Computed values

DFT (r2SCAN) gives the (010) surface plane of In2B2As3Sb (Cm, monoclinic) (3.7 Å thick film) an EA of 3.94 eV.

DFT (PBEsol) gives a neutral missing nickel atom (next to 12 Ni) in Ni4Zn (R-3m, rhombohedral) (35-site supercell) a D(E) averaged from about 0.4 eV below to about 0.4 eV above EF of 1.277 states/eV per atom, a spin polarisation in the vicinity of the Fermi level of -43.93 %, a total magnetization of the cell of 11.3 μB and a highest spin magnetic moment among all atomic sites of 0.635 μB.

vdW-DF-cx gives vanadium at the cadmium position in CdCN2 (R-3m, rhombohedral) (doped with 25% vanadium) a total magnetization of the cell of 3 μB and a highest spin magnetic moment among all atomic sites of 2.627 μB.

HSE03 gives Ga3Al2B3P8 (P222, orthorhombic) a calculated maximum gap around the Fermi energy of 1.355 eV and a calculated E_LUMO − E_HOMO of 1.355 eV.

DFT (r2SCAN) predicts that the (100) surface of Cd3Zn2S3Se2 (Imm2) (8.1 Å film) has a surface energy σ of 0.41 J/m².

DFT (LDA) gives the (001) surface plane of NiCu2Sn4 (C2/m, monoclinic) (15.4 Å thick film) (remark: doubtful: it includes the strain energy of another functional's geometry) a surface energy σ of 0.85 J/m².

hybrid DFT (HSE06) gives the (100) surface plane of Cd4ZnSeTe4 (I-4m2, tetragonal) (9.0 Å thick film) an EA of 3.67 eV.

DFT (r2SCAN) predicts that AuCu (Pmma, orthorhombic) has a D(E) averaged from about 0.4 eV below to about 0.4 eV above EF of 0.271 states/eV per atom.

DFT (r2SCAN) predicts that the (101) surface of Nb4WSi3 (I4/mcm) (4.5 Å film) has a work function Φ of 4.19 eV.

DFT (r2SCAN) predicts that LaYAuZn (P4mm, tetragonal) has a lattice parameter along the a axis of 3.660 Å, a c of 7.347 Å, a mass per unit volume of 8.268 g/cm3, an avg. NN distance rNN of 3.108 Å and a shortest nearest-neighbor distance of 3.044 Å.

AM05 predicts that the (010) surface plane of Zr2VCN2 (Imm2, orthorhombic) (6.7 Å thick film) has a calculated band gap of 0.00 eV.

DFT (PBEsol) gives the (110) surface of V4GaGe (P4/mmm) (8.9 Å film) a D(E) averaged from about 0.2 eV below to about 0.2 eV above EF of 1.102 states/eV per atom, a spin polarisation in the vicinity of the Fermi level of -19.52 % and a highest spin magnetic moment among all atomic sites of 0.817 μB.

DFT (r2SCAN) gives Sn substituting for V (site 2 of 2) in HfV2MoO10 (Pmn21) (1 in 4) a substitution energy of 6.38 eV.

DFT (r2SCAN) predicts that a neutral scandium self-interstitial in Sc3GaAl4N8 (Cm, monoclinic) (32-site supercell) has a largest displacement of a host atom of 2.154 Å.

DFT (r2SCAN) predicts that Cu substituting for Ni in Ba2IrNiO6 (Fm-3m) (1 in 4) has a total magnetization of the cell of 18.99 μB and a highest spin magnetic moment among all atomic sites of 1.735 μB.

DFT (r2SCAN) predicts that C substituting for B (site 4 of 4) in W3CrB4 (P1) (1 in 16) has a lattice parameter along the a axis of 3.089 Å, a unit-cell parameter b of 3.082 Å, a c of 8.544 Å, an average nearest-neighbor distance at the 2-coordinate dopant site of 1.807 Å and a volume change per atom of -0.316 %.

DFT (PBEsol) predicts that the (110) surface plane of Y5GaAl4 (P4/mmm, tetragonal) (7.5 Å thick film) has a D(E) averaged from about 0.2 eV below to about 0.2 eV above EF of 1.071 states/eV per atom.

vdW-DF2 predicts that the (110) surface plane of LaCoPdSb2 (P4/nmm, tetragonal) (9.0 Å thick film) (remark: doubtful: it includes the strain energy of another functional's geometry) has a surface energy σ of 0.58 J/m².

DFT (PBEsol) gives Pd3Au3Ag3In5Sn (R3, rhombohedral) a D(E) averaged from about 0.4 eV below to about 0.4 eV above EF of 0.360 states/eV per atom.

DFT (r2SCAN) gives antimony at the magnesium position in Li2CaMgCl6 (R3, rhombohedral) (sublattice concentration 1/4) a total magnetization of the cell of 1 μB and a highest spin magnetic moment among all atomic sites of 0.424 μB.

DFT (r2SCAN) predicts that a neutral Mn-on-Ni antisite in Mn5FeNi4 (P4/m) (30-atom cell) has an average outward movement of the atoms coordinating the defect site of 0.021 Å and a largest displacement of a host atom of 0.153 Å.

PET-OMat-S (machine-learned potential) predicts that Ni8InSn2 (Immm) has a wavenumber of the lowest-lying optical phonon at the Brillouin zone centre (negative if imaginary) of 96.49 cm-1.

DFT (r2SCAN) gives Y4CuIn (P21/m) a D(E) averaged from about 0.4 eV below to about 0.4 eV above EF of 0.870 states/eV per atom.

DFT (LDA) gives CaGa2Sn (Pnma, orthorhombic) a D(E) averaged from about 0.4 eV below to about 0.4 eV above EF of 0.269 states/eV per atom.